Calculations on chlorine at an interstitial site (Cl_i) in Fe (space group Im-3m) (FM, alternative low-energy site, Cl with 5 Fe neighbors, 1.47 Å from the closest perfect-lattice Fe position) with RPBE yield a minimum Cl-Fe distance of 1.99 Å.